compound; symmetry; method; result
Zn3Se2S; Cc; r2SCAN; elastic constant (C46) -11.6 GPa
Co2NiGa4; I4/mmm; r2SCAN; "elastic constant (C11) 211 GPa; elastic constant (C12) 134 GPa; elastic constant (C13) 121 GPa; elastic constant (C33) 209 GPa; elastic constant (C44) 99.3 GPa; elastic constant (C66) 103 GPa"
Pd9Au2In; P4/mmm; r2SCAN; "elastic constant (C11) 203 GPa; elastic constant (C12) 155 GPa; elastic constant (C13) 157 GPa; elastic constant (C33) 205 GPa; elastic constant (C44) 69.3 GPa; elastic constant (C66) 66.2 GPa"
TlNb2PS10; Pc; r2SCAN+rVV10; "elastic constant (C11) 36.0 GPa; elastic constant (C12) 10.9 GPa; elastic constant (C13) 17.6 GPa; elastic constant (C22) 36.2 GPa; elastic constant (C23) 15.7 GPa; elastic constant (C33) 91.8 GPa"
Ba7Ir6O19; C2/m; r2SCAN; "elastic constant (C11) 220 GPa; elastic constant (C12) 81.1 GPa; elastic constant (C13) 79.2 GPa; elastic constant (C22) 181 GPa; elastic constant (C23) 66.4 GPa; elastic constant (C33) 177 GPa"
Sc3Ge2S; Immm; r2SCAN; "elastic constant (C11) 107 GPa; elastic constant (C12) 37.7 GPa; elastic constant (C13) 106 GPa; elastic constant (C22) 189 GPa; elastic constant (C23) 24.9 GPa; elastic constant (C33) 146 GPa"
Ca2Au3Sn; Pmm2; r2SCAN; "elastic constant (C11) 62.2 GPa; elastic constant (C12) 30.6 GPa; elastic constant (C13) 41.5 GPa; elastic constant (C22) 141 GPa; elastic constant (C23) 82.6 GPa; elastic constant (C33) 129 GPa"
BaLa2MnSe5; I4/mcm; r2SCAN+rVV10; "elastic constant (C11) 85.9 GPa; elastic constant (C12) 38.8 GPa; elastic constant (C13) 34.2 GPa; elastic constant (C33) 90.1 GPa; elastic constant (C44) 25.4 GPa; elastic constant (C66) 32.5 GPa"